1. cubic LuHgF3 (No. 221): r²SCAN+rVV10 density ρ 8.72 g/cm³, formation energy ΔE_cp relative to the most competing phases 234 meV atom⁻¹, E_coh 4.93 eV atom⁻¹
2. monoclinic KAgF4 (No. 12): DFT-r2SCAN density ρ 3.65 g/cm³, formation energy ΔE_cp relative to the most competing phases 18 meV atom⁻¹, E_coh 3.11 eV atom⁻¹ [expt.: KAgF4 (KBrF4 type, I4/mcm): density = 3.81 g/cm³ (powder, X-ray density)]
3. MgIrSb (F-43m): DFT-PBE E_form -0.37 eV atom⁻¹
4. orthorhombic KNiSb (No. 62): DFT-r2SCAN total magnetic moment per atom 0.00 μB/atom
5. NaH4BO4 (I41/a): r²SCAN+rVV10 total magnetic moment per atom 0.00 μB/atom
6. tetragonal CsCrAs (No. 129): r²SCAN+rVV10 average volume per atom 28.2 Å3/atom
7. CrO (P4/mbm): r²SCAN+U density ρ 5.08 g/cm³, formation energy ΔE_cp relative to the most competing phases 156 meV atom⁻¹
8. monoclinic KTiPSe5 (No. 12): r²SCAN+rVV10 E_form -0.89 eV atom⁻¹